Computed values

LaRbS₂ in R3̄m was studied in G0W0@r2SCAN (with r2SCAN's spin-orbit coupling added), where its theoretical smallest direct gap from G0W0 with spin-orbit coupling equals 4.31 eV and its lowest direct bandgap relative to the fundamental bandgap (one-shot GW with spin-orbit interaction) equals 0.26 eV.